DFT-HSE06 gives V_As near the interface of Al2O3 with cation-terminated In0.5Ga0.5As(001) (7.9 Å into In0.5Ga0.5As from interface 1 (cation-terminated top (001) face of In0.5Ga0.5As, in contact with Al2O3)) (remark: one site in one model; shallow levels aren't counted) a charge state with the lowest formation energy at every Fermi level in the In0.5Ga0.5As gap of 1 e.